Computed values

AsMgPSi (I2<sub>1</sub>2<sub>1</sub>2<sub>1</sub>, orthorhombic)
functional: DFT (PBEsol)
directional harmonic mean hole mass ⟨1/m<sub>h</sub>*⟩⁻¹: 0.281 m_0
Voigt–Reuss–Hill shear modulus: 29.34 GPa
VRH-averaged elastic modulus E: 76.99 GPa
Poisson's ratio (Voigt–Reuss–Hill average): 0.312
polycrystalline longitudinal elastic wave velocity v<sub>l</sub>: 5.989 km/s

HgKTeTl (F-43m, cubic)
functional: DFT (r2SCAN)
directional harmonic mean hole mass ⟨1/m<sub>h</sub>*⟩⁻¹: 1.059 m_0

Ag<sub>2</sub>S<sub>2</sub>Sr (P-3m1, trigonal)
functional: DFT (PBEsol)
directional harmonic mean hole mass ⟨1/m<sub>h</sub>*⟩⁻¹: 0.317 m_0
Voigt–Reuss–Hill shear modulus: 26.96 GPa
VRH-averaged elastic modulus E: 71.21 GPa
C11: 109.2 GPa
C12: 47.46 GPa

Ag<sub>2</sub>HgSiTe<sub>4</sub> (I-42m, tetragonal)
functional: EV93
remark: doubtful: the gap is so narrow that the bands may be inverted
directional harmonic mean hole mass ⟨1/m<sub>h</sub>*⟩⁻¹: 0.126 m_0

BaClF<sub>5</sub>Si (I4mm, tetragonal)
functional: DFT (PBEsol)
remark: doubtful
directional harmonic mean hole mass ⟨1/m<sub>h</sub>*⟩⁻¹: 4.646 m_0

Cd<sub>2</sub>HgSTe<sub>2</sub> (Cm, monoclinic)
functional: DFT (r2SCAN)
directional harmonic mean hole mass ⟨1/m<sub>h</sub>*⟩⁻¹: 0.138 m_0
Voigt–Reuss–Hill shear modulus: 14.85 GPa
VRH-averaged elastic modulus E: 40.20 GPa
Poisson's ratio (Voigt–Reuss–Hill average): 0.353
polycrystalline longitudinal elastic wave velocity v<sub>l</sub>: 3.251 km/s

Ag<sub>2</sub>MgS<sub>4</sub>Ti (I-4, tetragonal)
functional: DFT (r2SCAN)
directional harmonic mean hole mass ⟨1/m<sub>h</sub>*⟩⁻¹: 1.122 m_0

KO<sub>6</sub>ScTi<sub>2</sub> (Imm2, orthorhombic)
functional: AM05
directional harmonic mean hole mass ⟨1/m<sub>h</sub>*⟩⁻¹: 0.965 m_0

Sr4MgTe5 (I4/mmm)
functional: DFT (r2SCAN)
directional harmonic mean hole mass ⟨1/m<sub>h</sub>*⟩⁻¹: 0.443 m_0

Ca<sub>2</sub>Mg<sub>2</sub>S<sub>3</sub>Se (Amm2, orthorhombic)
functional: DFT (r2SCAN)
directional harmonic mean hole mass ⟨1/m<sub>h</sub>*⟩⁻¹: 0.904 m_0
highest Gamma-point phonon wavenumber of the calculated cell: 350.6 cm⁻¹

Cl<sub>4</sub>K<sub>2</sub>O<sub>2</sub>Ru (I4/mmm, tetragonal)
functional: TASK
remark: doubtful
directional harmonic mean hole mass ⟨1/m<sub>h</sub>*⟩⁻¹: 2.990 m_0

Ba3CaTe4 (Cmmm)
functional: DFT (PBEsol)
directional harmonic mean hole mass ⟨1/m<sub>h</sub>*⟩⁻¹: 0.345 m_0
Voigt–Reuss–Hill shear modulus: 18.85 GPa
VRH-averaged elastic modulus E: 47.67 GPa
Poisson's ratio (Voigt–Reuss–Hill average): 0.265
polycrystalline longitudinal elastic wave velocity v<sub>l</sub>: 3.398 km/s

Cl<sub>6</sub>CsV (C2/m, monoclinic)
functional: DFT (PBEsol)
remark: doubtful
directional harmonic mean hole mass ⟨1/m<sub>h</sub>*⟩⁻¹: 2.124 m_0

AsAuBaSr (F-43m, cubic)
functional: WC
directional harmonic mean hole mass ⟨1/m<sub>h</sub>*⟩⁻¹: 0.241 m_0

CdGeRb<sub>2</sub>Se<sub>4</sub> (I-42m, tetragonal)
functional: r2SCAN+D3(BJ)
directional harmonic mean hole mass ⟨1/m<sub>h</sub>*⟩⁻¹: 0.691 m_0

ClLiO<sub>4</sub> (I-42m, tetragonal)
functional: DFT (PBEsol)
remark: doubtful
directional harmonic mean hole mass ⟨1/m<sub>h</sub>*⟩⁻¹: 4.452 m_0